When AsCs<sub>2</sub>F<sub>6</sub>K in Fm-3m, No. 225 is calculated with DFT-r2SCAN, the minimum optical phonon frequency ω<sub>min</sub> at the Γ point (imaginary modes negative) is 41.29 1/cm.
We ran PET-MAD-S 1.6 (machine-learned potential) on magnesium boron nitride (Mg<sub>3</sub>BN<sub>3</sub>) in P4/mmm, No. 123 (under an applied pressure of 8 GPa) and found that its minimum optical phonon frequency ω<sub>min</sub> at the Γ point (imaginary modes negative) is 153.4 1/cm, its isotropic average of the lattice thermal conductivity tensor at room temperature is 26.95 W/(m·K), its κ<sub>L</sub> perpendicular to c at room temperature is 32.12 W/(m·K), its lattice contribution to the c-axis thermal conductivity at room temperature is 16.60 W/(m·K) and its isotropic average of the lattice thermal conductivity tensor at room temperature in the absence of isotopic disorder is 28.66 W/(m·K).
When ordered Ba<sub>0.25</sub>Sr<sub>0.5</sub>Ca<sub>0.25</sub>Te in P2/m, No. 10 ((100) biaxial strain, ε = +1%) is calculated with DFT-r2SCAN, the minimum optical phonon frequency ω<sub>min</sub> at the Γ point (imaginary modes negative) is 48.11 1/cm, the average high-frequency dielectric constant is 5.454 and the directionally averaged long-wavelength refractive index is 2.335.
When Pd<sub>3</sub>Ti<sub>2</sub> in C2/m, No. 12 is calculated with MACE-MPA-0 (machine-learned potential), the minimum optical phonon frequency ω<sub>min</sub> at the Γ point (imaginary modes negative) is 110.8 1/cm.
We ran DFT-PBEsol on ordered CdS<sub>0.375</sub>Se<sub>0.125</sub>Te<sub>0.5</sub> in P3m1, No. 156 and found that its minimum optical phonon frequency ω<sub>min</sub> at the Γ point (imaginary modes negative) is 15.41 1/cm, its isotropic average of the lattice thermal conductivity tensor at room temperature is 3.113 W/(m·K), its κ<sub>L</sub> perpendicular to c at room temperature is 3.246 W/(m·K), its lattice contribution to the c-axis thermal conductivity at room temperature is 2.847 W/(m·K) and its isotropic average of the lattice thermal conductivity tensor at room temperature in the absence of isotopic disorder is 3.150 W/(m·K).
We ran DFT-PBEsol on zinc metatitanate (ZnTiO<sub>3</sub>) in P-1, No. 2 ((001) biaxial strain, ε = +2%) and found that its minimum optical phonon frequency ω<sub>min</sub> at the Γ point (imaginary modes negative) is 61.39 1/cm, its average high-frequency dielectric constant is 4.016 and its directionally averaged long-wavelength refractive index is 2.004.
When B<sub>2</sub>Bi<sub>5</sub>Ga<sub>2</sub>In in R3m, No. 160 is calculated with DFT-PBEsol, the minimum optical phonon frequency ω<sub>min</sub> at the Γ point (imaginary modes negative) is 20.88 1/cm.
We ran DFT-PBEsol on Au<sub>2</sub>Hf in I4/mmm, No. 139 and found that its minimum optical phonon frequency ω<sub>min</sub> at the Γ point (imaginary modes negative) is 99.93 1/cm.